First-principles data

Calculations on the (001) surface plane of low cristobalite (silica) (7.1 Å thick layer) with vdW-DF-cx (remark: doubtful: it includes the strain energy of another functional's geometry) yield a γ_surf of 2.1 J m-2. Measurements on SiO2 (phase not stated) find a mean surface energy of 0.307 J/m² (silica).